Q: What does DFT (PBEsol) give for the band of the Si-O stretch of O bonded to Ge and Si (mixed with the Ge-O stretch of O bonded to Ge and Si; one mode per cell) at the reacting site after the step Ge-O-H* + HfCl4 → Ge-O-HfCl3* + HCl (earlier: GeCl4 binds at O-H and loses Cl as HCl, then H2O replaces the grafted group's Cl with OH, releasing HCl (three times)) on α-cristobalite SiO2(101) with 4.9 single silanols per nm² (1.6 nm² cell) (remark: the product may have lower forms)?
A: The mean bond length ⟨r⟩ of the stretching bonds is 1.629 Å.